With HSE06 on r2SCAN geometries, we obtain for an O atom (bonded to 2 In and 1 Ga; 3.10 Å from the defect) at an O vacancy (charge 0; the missing O was bonded to 1 In, 1 Ga and 1 Zn; nearest metals Zn at 1.3 Å, Ga at 2.0 Å, In at 2.4 Å, Ga at 3.2 Å and Ga at 3.5 Å) in InGaZnO4 (amorphous, quench rate = 270 K/ps) (remark: such values missed their lab check; a learned potential made the glass) a quadrupole coupling C_Q of ¹⁷O of 4.81 MHz.